Computed values

crystal; symmetry; case; functional; remark; result
Ti-W compound Ti3W5; C2/m; neutral Ti antisite on the W site (Ti_W) (next to 4 Ti and 4 W), 24-atom supercell, W-rich conditions; PET-MAD-S 1.6 (machine-learned potential); -; formation energy 0.25 eV
yttrium rhodium tin silicide (Y3Rh9Sn3Si2); P-62m; neutral Sn antisite on the Si site (Sn_Si), 34-site supercell; DFT (PBEsol); -; density of states within about 0.4 eV of the Fermi level 0.298 states/eV per atom
strontium indium aluminum silicide (Sr3InAlSi2); Imm2; (0 1 0) slab, 7.2 Å thick film; DFT (PBEsol); doubtful; density of states within about 0.2 eV of the Fermi level 0.593 states/eV per atom
Ta2Nb3C2N3; P3m1; -; HISS; -; density of states within about 0.4 eV of the Fermi level 0.359 states/eV per atom